DFT results

## O at the Σ3 (111)[1-10] STGB of W (bcc), 1.44 at/nm² of solute
PBEsol results
remark: the same calculation in r2SCAN missed its lab check
ΔE_seg of the lowest-energy segregation site vs. the most stable bulk W site (negative = favourable): -3.15 eV